First-principles data

zinc-blende gallium monophosphide [F-43m], defect pair of a Si dopant on a Ga site and a Si dopant on a Ga site, charge +1, spin 1/2, about C2v symmetry, nucleus: P with 2 Si at 2.30 to 2.31 Å and 2 Ga at 2.42 Å, 2.3 Å from the atom with the most spin; PBEsol on HSE06 geometries (remark: the isotropic part lacks core polarization; in a test radical the isotropic part was over 25% off the all-electron value); ³¹P isotropic hyperfine interaction a<sub>iso</sub> 595 MHz; ³¹P dipolar HFC A<sub>dip</sub> (A∥ = A<sub>iso</sub> + 2A_dip) -11.7 MHz